{"compound": "orthorhombic Ag2Al", "space_group": "Cmmm, No. 65", "system": "+1% uniaxial strain along [010]", "method": "DFT-r2SCAN", "electronic density of states near the Fermi level (within about 0.2 eV) [states/eV per atom]": 0.238, "elastic strain energy [meV atom⁻¹]": 0.402, "σ_uniaxial (tensile > 0) [GPa]": 0.370}
{"compound": "monoclinic Co2Mg3Y2", "space_group": "C2/m, No. 12", "system": "+3% biaxial strain in the (010) plane", "method": "DFT-r2SCAN", "atomic volume [Å^3/atom]": 21.0}
{"compound": "Lu2CCl2", "space_group": "P-3m1", "system": "on the lattice of Sc2CCl2", "method": "HSE06+D3(BJ)", "calculated energy band gap [eV]": 1.13}
{"compound": "trigonal Hf3Se8Ta", "space_group": "P-3m1, No. 164", "method": "r2SCAN+rVV10", "atomic volume [Å^3/atom]": 24.4}